Ca2O4Ti (1 1 1) surface (Pbam) / G₀W₀@r2SCAN, with the vacuum from r2SCAN (remark: the crystal distorts in a learned potential) / electron affinity from one-shot GW 1.07 eV / ionisation potential of the most stable crystal face from one-shot GW 5.93 eV
La6O12Te (0001) surface (R-3) / G₀W₀@r2SCAN, with the vacuum from r2SCAN / electron affinity from one-shot GW 1.80 eV / ionisation potential of the most stable crystal face from one-shot GW 6.98 eV
AlH5Mg (0 0 1) surface (C222_1) / G₀W₀@r2SCAN, with the vacuum from r2SCAN / electron affinity from one-shot GW 2.24 eV / ionisation potential of the most stable crystal face from one-shot GW 7.98 eV
orthorhombic ZnSiN2 (Pna21), (100) surface / G₀W₀@r2SCAN, with the vacuum from r2SCAN / electron affinity from one-shot GW 2.36 eV / ionisation potential of the most stable crystal face from one-shot GW 7.60 eV